Computed values

Ga at the Cd position (Ga_Cd) in Mg2CdZn3O6 (P3m1) (1 of 4 replaced) was studied in PET-OMat-S (machine-learned potential), where its substitution energy E_sub equals -0.10 eV.
Within PBE, substitutional Ag (Ag_Cu) in fcc Cu (1 of 27 replaced) (remark: doubtful: it includes the strain energy of another functional's geometry) is found to have a substitution energy E_sub of 0.52 eV.
P at the S position (P_S) in NbWSSe3 (P3m1) (1 of 4 replaced) was studied in PET-OMAD-S (machine-learned potential) (remark: doubtful: it includes the strain energy of another functional's geometry), where its substitution energy E_sub equals 1.32 eV.
C substituting for N (next to 3 Ga and 1 Sc) in Ga2ScN3 (P63mc) (1 in 24) was studied in r2SCAN, where its substitution energy E_sub equals 3.40 eV.
Within revPBE, Bi at the Te position (Bi_Te) (site 2 of 3) in WMoSeTe3 (P-3m1) (1 of 18 replaced) (remark: doubtful: it includes the strain energy of another functional's geometry) is found to have a substitution energy E_sub of 1.50 eV.
Bi at the S position (Bi_S) in SnGe2SSe2 (P3m1) (1 of 4 replaced) was studied in AM05 (remark: doubtful: it includes the strain energy of another functional's geometry), where its substitution energy E_sub equals 1.62 eV.
Within PBE, S at the As position (S_As) in Al2AsSb (P-4m2) (1 of 8 replaced) is found to have a substitution energy E_sub of 0.36 eV.
Nb at the Mo position (Nb_Mo) in TaMoS4 (P-6m2) (1 of 4 replaced) was studied in PBEsol (remark: doubtful: it includes the strain energy of another functional's geometry), where its substitution energy E_sub equals -0.62 eV.